Simulation summary

With DFT-LDA, we obtain for the (100) surface of tetragonal LiBGeO₄ [I-4] (9.1 Å film) an ionization potential of 7.50 eV.
With DFT (PBEsol), we obtain for the (11-20) surface of trigonal In₂ScAlAs₄ [P3m1] (8.4 Å film) an ionization potential of 5.21 eV.
With HSE06 hybrid DFT, we obtain for the (11-20) surface of Pb3SSeTe [P3m1] (6.6 Å film) an ionization potential of 4.97 eV.
With DFT (PBEsol), we obtain for the (110) surface of cubic magnesium oxide [Fm-3m] (10.4 Å film) an ionization potential of 4.67 eV. Measurements on MgO (Fm-3m) find an ionisation energy of 6.7 eV (MIES).
With DFT (PBE), we obtain for the (100) surface of monoclinic Ge₄S₃Se₅ [C2] (10.2 Å film) an ionization potential of 5.65 eV.
Calculations on a sheet of WS2 with DFT (PBE) yield an ionization potential of 5.69 eV.
Calculations on the (11-20) surface of Ca3S2Se [P-6m2] (10.0 Å film) with HSE06@PBE yield an ionization potential of 5.02 eV.
Calculations on the (11-20) surface of LaAgO2 [R-3m] (5.8 Å film) with DFT (PBE) yield an ionization potential of 3.91 eV.
Calculations on the (10-11) surface of GaAlO3 [R-3] (16.3 Å film) with HSE06@PBE yield an ionization potential of 8.43 eV.
Calculations on a 2D sheet of trigonal antimony triiodide (1 layer) with HSE06 hybrid DFT yield an ionization potential of 6.61 eV.
Calculations on the (11-20) surface of BaHgO2 [R-3m] (8.4 Å film) with HSE06@PBE yield an ionization potential of 5.43 eV.
Calculations on a 2D sheet of orthorhombic lead selenide [Cmcm] (3 layers) with rev-vdW-DF2 yield an ionization potential of 4.63 eV.